| Crystal | System | Theory | Remark | Result |
|---|---|---|---|---|
| amorphous MoO3 with 4.1 OH per nm² (a model of molybdenum's native oxide) | HfCl4 adsorbed on a full inhibitor layer of acetic acid (bound by AcOH + OH* → C2H3O2* + H2O; 4.1 per nm²), 1.46 nm² cell | transition-state theory on r2SCAN+rVV10 | not checked against measurements; a structure isn't fully relaxed; one patch of a glass that a learned potential made; the reference layer relaxed to a lower form; with estimated vibrations | Arrhenius parameter E$_{a}$ of molecular desorption at 250 °C 1.41 eV; log10 A (s⁻¹), molecular desorption, 250 °C 17.8; lg(k$_{des}$/s⁻¹), molecular desorption, T = 150 °C 1.0; lg(k$_{des}$/s⁻¹), molecular desorption, T = 250 °C 4.3; lg(k$_{des}$/s⁻¹), molecular desorption, T = 350 °C 6.4 |
| amorphous Ta2O5 with 4.7 OH per nm² | bis(cyclopentadienyl)ruthenium adsorbed, 1.27 nm² cell | transition-state theory on rev-vdW-DF2//r2SCAN+rVV10 | not checked against measurements; one patch of a glass that a learned potential made; the slab has a lower form | Arrhenius parameter E$_{a}$ of molecular desorption at 250 °C 0.84 eV; lg(k$_{des}$/s⁻¹), molecular desorption, T = 150 °C 6.7; lg(k$_{des}$/s⁻¹), molecular desorption, T = 250 °C 8.6; lg(k$_{des}$/s⁻¹), molecular desorption, T = 350 °C 9.9; lg(k$_{des}$/s⁻¹), molecular desorption, T = 450 °C 10.8 |
| clean (0001) facet of Ru | MoCl5 adsorbed on a full inhibitor layer of ethanol (bound by EtOH → C2H5O* + ½ H2; 5.7 per nm²), 1.57 nm² supercell | transition-state theory on optB88-vdW//r2SCAN+rVV10 | not checked against measurements; it binds more strongly between the inhibitors; the adsorbed precursor is ionized, so this holds only at about one per cell; with estimated vibrations | Arrhenius parameter E$_{a}$ of molecular desorption at 400 °C 1.52 eV; lg(k$_{des}$/s⁻¹), molecular desorption, T = 250 °C 2.2; lg(k$_{des}$/s⁻¹), molecular desorption, T = 400 °C 5.5; lg(k$_{des}$/s⁻¹), molecular desorption, T = 550 °C 7.5 |
| amorphous SiO$_{2}$ with 4.1 OH/nm² | dimethylbis(methylcyclopentadienyl)hafnium adsorbed on a full inhibitor layer of (dimethylamino)trimethylsilane (bound by SiMe3(NMe2) + H* → SiC3H9* + C2H7N; 2.8 per nm²), less one molecule per cell,, 1.45 nm² supercell | transition-state theory on rev-vdW-DF2//r2SCAN+rVV10 | not checked against measurements; one patch of a glass that a learned potential made; the slab has a lower form; with estimated vibrations | Arrhenius parameter E$_{a}$ of molecular desorption at 250 °C 0.68 eV; lg(k$_{des}$/s⁻¹), molecular desorption, T = 150 °C 10.2; lg(k$_{des}$/s⁻¹), molecular desorption, T = 250 °C 11.8; lg(k$_{des}$/s⁻¹), molecular desorption, T = 350 °C 12.8 |
| amorphous Si$_{3}$N$_{4}$ film surface with NH$_{2}$ and NH site densities of 4.3 and 4.3 nm⁻², respectively | bis(ethylcyclopentadienyl)ruthenium adsorbed on a full inhibitor layer of butanoic acid (bound by nPrCOOH + NH2* → C4H7O2* + NH3; 4.3 per nm²), less one molecule per cell,, 1.16 nm² supercell | transition-state theory on rev-vdW-DF2//r2SCAN+rVV10 | not checked against measurements; one patch of a glass that a learned potential made; the slab has a lower form; with estimated vibrations | Arrhenius parameter E$_{a}$ of molecular desorption at 250 °C 0.57 eV; lg(k$_{des}$/s⁻¹), molecular desorption, T = 150 °C 11.4; lg(k$_{des}$/s⁻¹), molecular desorption, T = 250 °C 12.7 |
| bare Cu(111) | HfCl4 adsorbed on a full inhibitor layer of methanesulfonic acid (bound by MeSO3H → CH3SO3* + ½ H2; 5.4 per nm²), 1.48 nm² cell | transition-state theory on optB88-vdW//r2SCAN+rVV10 | not checked against measurements; the reference layer relaxed to a lower form; with estimated vibrations | Arrhenius parameter E$_{a}$ of molecular desorption at 250 °C 1.01 eV; lg(k$_{des}$/s⁻¹), molecular desorption, T = 150 °C 3.9; lg(k$_{des}$/s⁻¹), molecular desorption, T = 250 °C 6.2; lg(k$_{des}$/s⁻¹), molecular desorption, T = 350 °C 7.8 |
| clean (100)-oriented TiN surface | tricarbonyl(trimethylenemethane)ruthenium adsorbed on a full inhibitor layer of trichloro(propyl)silane (bound by Si(nPr)Cl3 → SiC3H7Cl2* + Cl*; 1.7 per nm²), less one molecule per cell,, 1.78 nm² supercell | transition-state theory on rev-vdW-DF2//r2SCAN+rVV10 | not checked against measurements; its electronic state is in doubt; with estimated vibrations | Arrhenius parameter E$_{a}$ of molecular desorption at 250 °C 1.00 eV; lg(k$_{des}$/s⁻¹), molecular desorption, T = 150 °C 7.4; lg(k$_{des}$/s⁻¹), molecular desorption, T = 250 °C 9.7; lg(k$_{des}$/s⁻¹), molecular desorption, T = 350 °C 11.2 |
| AlN(0001) with 0.75 ML NH$_{2}$ + 0.25 ML NH$_{3}$ on the surface Al atoms | methoxo(methyl)bis(methylcyclopentadienyl)hafnium adsorbed, 1.00 nm² supercell | transition-state theory on HSE06-D3(BJ)//r2SCAN+rVV10 | not checked against measurements; the polar slab has an unscreened field | Arrhenius parameter E$_{a}$ of molecular desorption at 250 °C 0.80 eV; lg(k$_{des}$/s⁻¹), molecular desorption, T = 150 °C 8.5; lg(k$_{des}$/s⁻¹), molecular desorption, T = 250 °C 10.4; lg(k$_{des}$/s⁻¹), molecular desorption, T = 350 °C 11.6; lg(k$_{des}$/s⁻¹), molecular desorption, T = 450 °C 12.5 |
| clean (110) facet of W | acetylacetone (enol) adsorbed, 1.13 nm² supercell | transition-state theory on optB88-vdW//r2SCAN+rVV10 | not checked against measurements | Arrhenius parameter E$_{a}$ of molecular desorption at 250 °C 2.45 eV; lg(k$_{des}$/s⁻¹), molecular desorption, T = 150 °C -8.5; lg(k$_{des}$/s⁻¹), molecular desorption, T = 250 °C -2.9; lg(k$_{des}$/s⁻¹), molecular desorption, T = 350 °C 0.9; lg(k$_{des}$/s⁻¹), molecular desorption, T = 450 °C 3.6 |
| hydroxylated monoclinic ZrO2(-111), with 4.5 bridging OH per nm² | tricarbonyl(trimethylenemethane)ruthenium adsorbed on a full inhibitor layer of (dimethylamino)trimethylsilane (bound by SiMe3(NMe2) + H* → SiC3H9* + C2H7N; 3.0 per nm²), less one molecule per cell,, 1.33 nm² cell | transition-state theory on optB88-vdW//r2SCAN+rVV10 | not checked against measurements; with estimated vibrations | Arrhenius parameter E$_{a}$ of molecular desorption at 250 °C 0.96 eV; lg(k$_{des}$/s⁻¹), molecular desorption, T = 150 °C 6.0; lg(k$_{des}$/s⁻¹), molecular desorption, T = 250 °C 8.2; lg(k$_{des}$/s⁻¹), molecular desorption, T = 350 °C 9.7 |
| clean (110) facet of Mo | TaCl5 adsorbed, 1.12 nm² supercell | transition-state theory on optB88-vdW//r2SCAN+rVV10 | not checked against measurements | Arrhenius parameter E$_{a}$ of molecular desorption at 250 °C 4.13 eV; lg(k$_{des}$/s⁻¹), molecular desorption, T = 150 °C -31.8; lg(k$_{des}$/s⁻¹), molecular desorption, T = 250 °C -22.4; lg(k$_{des}$/s⁻¹), molecular desorption, T = 350 °C -16.0; lg(k$_{des}$/s⁻¹), molecular desorption, T = 450 °C -11.4 |
| amorphous HfO$_{2}$ with 6.7 OH/nm² | bis(dimethylamino)dimethylsilane adsorbed, 1.19 nm² supercell | transition-state theory on optB88-vdW//r2SCAN+rVV10 | not checked against measurements; one patch of a glass that a learned potential made | Arrhenius parameter E$_{a}$ of molecular desorption at 250 °C 1.13 eV; lg(k$_{des}$/s⁻¹), molecular desorption, T = 150 °C 6.4; lg(k$_{des}$/s⁻¹), molecular desorption, T = 250 °C 9.0; lg(k$_{des}$/s⁻¹), molecular desorption, T = 350 °C 10.7; lg(k$_{des}$/s⁻¹), molecular desorption, T = 450 °C 11.9 |
| amorphous Al$_{2}$O$_{3}$ with 7.2 OH/nm² | MoO2Cl2 adsorbed on a full inhibitor layer of methanethiol (bound by MeSH + OH* → CH3S* + H2O; 4.5 per nm²), 1.11 nm² supercell | transition-state theory on r2SCAN+rVV10 | not checked against measurements; one patch of a glass that a learned potential made; the slab has a lower form; with estimated vibrations | Arrhenius parameter E$_{a}$ of molecular desorption at 400 °C 0.99 eV; log10 A (s⁻¹), molecular desorption, 400 °C 17.3; lg(k$_{des}$/s⁻¹), molecular desorption, T = 250 °C 7.7; lg(k$_{des}$/s⁻¹), molecular desorption, T = 400 °C 9.9; lg(k$_{des}$/s⁻¹), molecular desorption, T = 550 °C 11.2 |
| amorphous TiO$_{2}$ with 4.1 OH/nm² | tetrakis(dimethylamido)hafnium adsorbed on a full inhibitor layer of bis(dimethylamino)dimethylsilane (bound by SiMe2(NMe2)2 + H* → SiC4H12N* + C2H7N; 2.0 per nm²), 1.46 nm² supercell | transition-state theory on r2SCAN+rVV10 | not checked against measurements; one patch of a glass that a learned potential made; with estimated vibrations | Arrhenius parameter E$_{a}$ of molecular desorption at 250 °C 0.76 eV; log10 A (s⁻¹), molecular desorption, 250 °C 19.1; lg(k$_{des}$/s⁻¹), molecular desorption, T = 150 °C 10.0; lg(k$_{des}$/s⁻¹), molecular desorption, T = 250 °C 11.7; lg(k$_{des}$/s⁻¹), molecular desorption, T = 350 °C 12.9 |
| bare C54 TiSi$_{2}$(001) surface | MoCl5 adsorbed on a full inhibitor layer of trimethoxy(propyl)silane (bound by Si(nPr)(OMe)3 → SiC5H13O2* + CH3O*; 1.3 per nm²), 1.57 nm² supercell | transition-state theory on r2SCAN+rVV10 | not checked against measurements; the inhibitors move aside, over an unknown barrier; the slab has a lower form; with estimated vibrations | Arrhenius parameter E$_{a}$ of molecular desorption at 400 °C 5.22 eV; log10 A (s⁻¹), molecular desorption, 400 °C 19.4; lg(k$_{des}$/s⁻¹), molecular desorption, T = 250 °C -30.9; lg(k$_{des}$/s⁻¹), molecular desorption, T = 400 °C -19.7; lg(k$_{des}$/s⁻¹), molecular desorption, T = 550 °C -12.6 |
| H-terminated Si(100)-(2×1), one H per surface dimer atom | MoCl5 adsorbed, 1.18 nm² supercell | transition-state theory on HSE06-D3(BJ)//r2SCAN+rVV10 | not checked against measurements | Arrhenius parameter E$_{a}$ of molecular desorption at 250 °C 0.89 eV; lg(k$_{des}$/s⁻¹), molecular desorption, T = 150 °C 5.8; lg(k$_{des}$/s⁻¹), molecular desorption, T = 250 °C 7.9; lg(k$_{des}$/s⁻¹), molecular desorption, T = 350 °C 9.3; lg(k$_{des}$/s⁻¹), molecular desorption, T = 450 °C 10.2 |